rev-vdW-DF2 predicts that Si2Cl6 on the Si-terminated (10-12) surface of NbSi2 precovered with 7.8 Cl/nm² (periodic surface cell of 1.53 square nanometres) (remark: the surface itself rearranges; the layer rearranges into a lower form than its reference) has a Bader net charge Q_ads of 0.01 e, a ΔΦ (after minus before adsorption) of -0.06 eV and a highest unscaled harmonic adsorbate frequency ω_max of 591 1/cm.
rev-vdW-DF2 gives CCCH2CH2CHO adsorbed on the Ir(100) surface a Bader net charge Q_ads of -0.89 e, a ΔΦ (after minus before adsorption) at one adsorbate per 1.19 nm² of -0.79 eV and a highest unscaled harmonic adsorbate frequency ω_max of 2994 1/cm.
r2SCAN+rVV10 predicts that trimethylchlorosilane (TMCS) on a bare (110)-oriented GaP substrate (molecular adsorption, coverage 0.80 nm⁻²) has a sum of the net atomic Bader charges over the adsorbate of 0.03 e and a VL shift upon adsorption of -0.95 eV.
rev-vdW-DF2 predicts that adsorbed MoO2I2 on Mo(110) with preadsorbed Al at 14.3 atoms/nm² (periodic surface cell of 1.12 square nanometres) (remark: it may split as it lands) has a Bader net charge Q_ads of -4.09 e, a ΔΦ (after minus before adsorption) of 0.00 eV and a highest unscaled harmonic adsorbate frequency ω_max of 542 1/cm.
rev-vdW-DF2 predicts that SiH3N(CH3)2(ads) on C54-TiSi2(111) (Si-term., 5.9 I/nm² preadsorbed) (periodic surface cell of 1.36 square nanometres) (remark: an adsorbed state may be short-lived; the layer has a lower arrangement that the search missed) has a Bader net charge Q_ads of 0.04 e, a ΔΦ (after minus before adsorption) of -0.31 eV and a highest unscaled harmonic adsorbate frequency ω_max of 3015 1/cm.
rev-vdW-DF2 gives SiCl on the Si-terminated (110) surface of Mo3Si precovered with 4.4 Cl/nm² (periodic surface cell of 1.35 square nanometres) a Bader net charge Q_ads of -0.19 e, a ΔΦ (after minus before adsorption) of 0.04 eV and a highest unscaled harmonic adsorbate frequency ω_max of 569 1/cm.
rev-vdW-DF2 predicts that adsorbed CH3NCH on Al/Ru-terminated RuAl(110) has a Bader net charge Q_ads of -0.84 e, a ΔΦ (after minus before adsorption) at one adsorbate per 1.01 nm² of -0.51 eV and a highest unscaled harmonic adsorbate frequency ω_max of 3001 1/cm.
rev-vdW-DF2 predicts that SiH3 adsorbed on Si-terminated PtSi(011) (axes b < a < c) precovered with 3.8 CH3 per nm² (periodic surface cell of 1.58 square nanometres) has a Bader net charge Q_ads of 0.05 e, a ΔΦ (after minus before adsorption) of 0.03 eV and a highest unscaled harmonic adsorbate frequency ω_max of 2139 1/cm.
rev-vdW-DF2 gives adsorbed Si3H8 on the Si-terminated tetragonal-phase MoSi2(112) slab with a preadsorbed PF3 coverage of 4.0 nm⁻² (periodic surface cell of 1.24 square nanometres) (remark: the surface itself rearranges; the layer rearranges into a lower form than its reference; an adsorbed state may be short-lived; the layer has a lower arrangement that the search missed; the search may have missed a lower arrangement of the layer) a Bader net charge Q_ads of 0.10 e, a ΔΦ (after minus before adsorption) of -0.47 eV and a highest unscaled harmonic adsorbate frequency ω_max of 2199 1/cm.
rev-vdW-DF2 gives CH3 adsorbed on Rh(211) precovered with 1.7 hfac per nm² (1.78 nm² cell, hfac: hexafluoroacetylacetonate) (remark: the layer has a lower arrangement that the search missed; the search may have missed a lower arrangement of the layer) a Bader net charge Q_ads of -0.12 e, a ΔΦ (after minus before adsorption) of -0.10 eV and a highest unscaled harmonic adsorbate frequency ω_max of 3030 1/cm.
rev-vdW-DF2 predicts that SiH4 adsorbed on Si-terminated IrSi(011) (axes b < a < c) precovered with 2.5 CH2CHCH2 per nm² (1.57 nm² cell) has a Bader net charge Q_ads of -0.01 e, a ΔΦ (after minus before adsorption) of 0.04 eV and a highest unscaled harmonic adsorbate frequency ω_max of 2173 1/cm.
rev-vdW-DF2 gives Hf(CH3O)(MeCp)(CH3) adsorbed on Hf/N-terminated HfN(100) a Bader net charge Q_ads of -0.38 e, a ΔΦ (after minus before adsorption) at one adsorbate per 1.54 nm² of -0.16 eV and a highest unscaled harmonic adsorbate frequency ω_max of 3137 1/cm.
r2SCAN+rVV10 predicts that RuCp2 adsorbed on a free monolayer of MoSe2 (molecular adsorption, coverage 0.66 nm⁻²) has a sum of the net atomic Bader charges over the adsorbate of -0.01 e and a VL shift upon adsorption of -0.12 eV.
rev-vdW-DF2 predicts that the RhCl/RhAl(110) adsorption system (Al/Rh-terminated, 7.9 CH/nm² preadsorbed) (periodic surface cell of 1.01 square nanometres) (remark: the surface itself rearranges; the search may have missed a lower arrangement of the layer) has a Bader net charge Q_ads of -1.29 e, a ΔΦ (after minus before adsorption) of 0.27 eV and a highest unscaled harmonic adsorbate frequency ω_max of 279 1/cm.
rev-vdW-DF2 predicts that NH2 on Al/Cu-terminated η2-CuAl(001) (axis setting b < c < a) has a Bader net charge Q_ads of -0.86 e, a ΔΦ (after minus before adsorption) at one adsorbate per 1.23 nm² of -0.28 eV and a highest unscaled harmonic adsorbate frequency ω_max of 3378 1/cm.
rev-vdW-DF2 gives (CH3)3CNH2 adsorbed on Ru(0001) precovered with 7.9 NH per nm² (1.02 nm² cell) (remark: the layer rearranges into a higher form than its reference, and a lower one may exist) a Bader net charge Q_ads of 0.07 e, a ΔΦ (after minus before adsorption) of -0.39 eV and a highest unscaled harmonic adsorbate frequency ω_max of 3364 1/cm.
r2SCAN+rVV10 predicts that SiH2Cl2/SrO-terminated tetragonal SrTiO3(001) (clean) (molecular adsorption, coverage 0.83 nm⁻²) (remark: the real surface's reconstruction is left out; a bond of the surface opens) has a sum of the net atomic Bader charges over the adsorbate of -0.09 e and a VL shift upon adsorption of 1.50 eV.
r2SCAN+rVV10 gives MeSH adsorbed on bare monoclinic HfO2(-111) (coverage 0.76 per nm², intact) (remark: at best metastable, as a reacted form is lower in r2SCAN+rVV10) a sum of the net atomic Bader charges over the adsorbate of 0.05 e and a VL shift upon adsorption of -0.31 eV.
rev-vdW-DF2 gives Al(CH3)2 adsorbed on Al-terminated γ-TiAl(110) precovered with 17.5 F per nm² (periodic surface cell of 1.37 square nanometres) (remark: the surface itself rearranges; the layer has a lower arrangement that the search missed; the search may have missed a lower arrangement of the layer; may include a further rebuilding of the surface) a Bader net charge Q_ads of 0.94 e, a ΔΦ (after minus before adsorption) of -0.13 eV and a highest unscaled harmonic adsorbate frequency ω_max of 3008 1/cm.
rev-vdW-DF2 gives CO adsorbed on Si-terminated MnP-type RhSi(011) (axes b < a < c) precovered with 6.3 Cl per nm² (1.58 nm² cell) a Bader net charge Q_ads of -0.14 e, a ΔΦ (after minus before adsorption) of 0.01 eV and a highest unscaled harmonic adsorbate frequency ω_max of 1935 1/cm.
rev-vdW-DF2 gives atomic H adsorbed on Si-terminated NiSi2(111) precovered with 7.8 H per nm² (1.15 nm² cell) a Bader net charge Q_ads of -0.27 e, a ΔΦ (after minus before adsorption) of -0.06 eV and a highest unscaled harmonic adsorbate frequency ω_max of 1775 1/cm.
r2SCAN+rVV10 gives WF6 adsorbed on AlN(0001) with OH on 3/4 of the top Al atoms and H2O on the remaining 1/4 (molecular adsorption, coverage 1.00 nm⁻²) (remark: the slab has an unscreened polarization field; the surface is metastable, as it has a lower form; a bond of the surface opens) a sum of the net atomic Bader charges over the adsorbate of -0.49 e and a VL shift upon adsorption of 1.42 eV.
rev-vdW-DF2 predicts that Al(CH3)Cl adsorbed on Al/Cu-terminated θ-CuAl2(101) has a Bader net charge Q_ads of 0.12 e, a ΔΦ (after minus before adsorption) at one adsorbate per 1.41 nm² of -0.09 eV and a highest unscaled harmonic adsorbate frequency ω_max of 3018 1/cm.
rev-vdW-DF2 predicts that atomic H adsorbed on Al/Ni-terminated NiAl(110) precovered with 11.0 H per nm² (1.64 nm² cell) has a Bader net charge Q_ads of -0.49 e, a ΔΦ (after minus before adsorption) of 0.01 eV and a highest unscaled harmonic adsorbate frequency ω_max of 1071 1/cm.